MgSn$_4$ZnO$_6$ [#8], 2D form, 1L / LDA / mean electron mass 0.94 electron masses
Sr2SnI6 [C2/m], sheet, 2 layers / rVV10 / mean electron mass 0.50 electron masses
GaAlPSb [#8] / r2SCAN+rVV10 / mean electron mass 0.23 electron masses
ScSbSe3 [P21/m] / GLLB-SC / mean electron mass 0.68 electron masses
TaS2H [R3m] / LDA / mean electron mass 0.59 electron masses
MgCd$_2$SSe$_2$ [#44] / r2SCAN / mean electron mass 0.17 electron masses
SiSe [#36], 2D form, 1L / r2SCAN+D4 / mean electron mass 0.37 electron masses
Cs$_4$Cu$_3$AgO$_4$ [#42] / LDA / mean electron mass 0.40 electron masses
NaH$_3$O$_2$ [#61], 2D form, 1L / optB88-vdW / mean electron mass 0.62 electron masses
BaPbHf2O6 [Imm2] / TASK / mean electron mass 0.46 electron masses
MgCd$_3$Zn$_2$Te$_3$Se$_3$ [#8] / PBEsol / mean electron mass 0.08 electron masses
GaBN$_2$ [#38] / r2SCAN+rVV10 / mean electron mass 0.55 electron masses
K$_2$Li$_2$HfSe$_4$ [#12] / OFR2 (remark: doubtful) / mean electron mass 0.48 electron masses
MgZn$_3$C$_4$N$_8$ [#166] / r2SCAN / mean electron mass 0.63 electron masses
Te$_2$Se [#160], 2D form, 1L / TASK / mean electron mass 0.14 electron masses
InSiTe3 [P-31m] / GAM / mean electron mass 0.30 electron masses